DFT results

| compound | space group | case | method | result |
|---|---|---|---|---|
| In2ScY | P4/mmm | - | r²SCAN | largest local spin moment inside an integration sphere 0.44 μ_B |
| Sr4Ta2O9 | P-3c1 | - | r²SCAN | number of 5d electrons per tantalum atom in filled states 2.4; centroid of the occupied Ta 5d PDOS (E_VBM = 0) -3.17 eV; number of 2p electrons per oxygen atom in filled states 5.1; centroid of the occupied O 2p PDOS (E_VBM = 0) -1.80 eV |
| Ag5Cl8Y | I-4 | - | r²SCAN | basal-plane hole effective mass 1.2 m_e; c-axis hole mass m_h,c 32 m_e |
| Ho2NiSn6 | Cmmm | 119Sn Mössbauer spectrum | r²SCAN | mean IS (vs. CaSnO3 or SnO2) 2.06 mm/s |
| FeZr3 | Pnma | - | r²SCAN | Zr-4d N(E_F) per eV per Zr atom 0.83; Fe-3d N(E_F) per eV per Fe atom 0.64 |
| Ni2IrGa | P4/mmm | - | r²SCAN | number of 3d electrons per nickel atom in filled states 8.8; band center ε_3d − E_F of occupied Ni states -1.86 eV; number of 5d electrons per iridium atom in filled states 8.1; band center ε_5d − E_F of occupied Ir states -3.09 eV; number of 4s electrons per gallium atom in filled states 1.2; band center ε_4s − E_F of occupied Ga states -7.83 eV |
| Br9Nb2S4Tl5 | Immm | - | r2SCAN+rVV10 | V/N 29 Å3/atom |
| IrSe8Ti3 | R-3m | - | r2SCAN+rVV10 | minimum iridium–selenium bond distance d_min 2.52 angstrom; minimum titanium–selenium bond distance d_min 2.54 angstrom |